Computed values

With PBE0-D3(BJ), we obtain for the gas-phase reaction Ir(C5Me5)(CO)2 → Ir(CO)2 + C5Me5 a shortest Ir-C distance to the leaving ligand in the reactant of 2.234 Å, a longest Ir-C distance to the leaving ligand in the reactant of 2.278 Å, a total Wiberg-Mayer bond order to the leaving ligand of 1.03, a Bader charge on the leaving ligand in the reactant of -0.09 e and an electronic dissociation energy to unrelaxed fragments of 510 kJ/mol.
Calculations on the gas-phase reaction IrCl(cod) → IrCl + cod (cod: 1,5-cyclooctadiene) with PBE0-D3(BJ) yield a shortest Ir-C distance to the leaving ligand in the reactant of 2.041 Å, a longest Ir-C distance to the leaving ligand in the reactant of 2.104 Å, a total Wiberg-Mayer bond order to the leaving ligand of 2.62, a Bader charge on the leaving ligand in the reactant of 0.00 e and an electronic dissociation energy to unrelaxed fragments of 630 kJ/mol.
With PBE0-D3(BJ), we obtain for the gas-phase reaction Ir(MeCp)(cod) → Ir(cod) + MeCp (cod: 1,5-cyclooctadiene) a shortest Ir-C distance to the leaving ligand in the reactant of 2.183 Å, a longest Ir-C distance to the leaving ligand in the reactant of 2.278 Å, a total Wiberg-Mayer bond order to the leaving ligand of 1.24, a Bader charge on the leaving ligand in the reactant of -0.23 e and an electronic dissociation energy to unrelaxed fragments of 523 kJ/mol.